First-principles data

Ca2CdI6 (P-31m), sheet, 2 layers by r²SCAN+D3(BJ) -> electron effective mass 0.65 m_e
orthorhombic ordered Ba0.5Sr1.5RhH5 (Pmm2) by HSE -> formation energy -0.67 eV/atom
D019 TiAl3, neutral He interstitial (He_i), aluminum-rich, 48 atoms/cell by GGA-PBEsol -> formation energy 3.22 eV
orthorhombic Ti4Cu5Ag (Cmmm) by PBEsol+DMFT -> largest lasting moment of a d shell in the paramagnet 0.439 μB, largest instantaneous moment of a d shell 1.719 μB, mass enhancement of the quasiparticles 1.433
trigonal SnGe2Te3 (P3m1), nanosheet, number of layers: 2 by LDA (remark: doubtful) -> work function 3.97 eV
Ir3Co (Imm2), (100) surface, 4.0 Å film by vdW-DF-C09 -> density of states within about 0.2 eV of the Fermi level 1.859 states/eV per atom, spin polarisation near the Fermi level -15.61 %, largest spin moment on one atom 1.838 μB
triclinic AuGaBrI3 (P1), nanosheet, number of layers: 2 by LDA (remark: doubtful) -> ionization potential 6.55 eV
trigonal Ce2N2Se (P-3m1), (11-20) surface, 5.8 Å thick film by HSE -> mean distance to the nearest neighbour 2.330 Å, distance between the film's outermost nuclei 4.197 Å, shortest distance between two atoms 2.110 Å
rhombohedral ordered In0.75Ga0.25Te0.5Se0.5 (R3m), neutral Te monovacancy (VTe) (site 1 of 2), 32-atom supercell, elemental reference states by rVV10 -> formation energy 1.62 eV
monoclinic NiTi by r²SCAN -> density of states within about 0.4 eV of the Fermi level 0.743 states/eV per atom
orthorhombic Pd3Ag (Cmmm), Pd-site Cd (CdPd) (next to 4 Ag and 8 Pd), sublattice concentration 1/27 by r²SCAN+D3(BJ) -> substitution energy -1.13 eV
monoclinic PdNiSb4 (P2_1/c) by PBEsol+DMFT -> largest lasting moment of a d shell in the paramagnet 0.027 μB, largest instantaneous moment of a d shell 0.995 μB, mass enhancement of the quasiparticles 1.046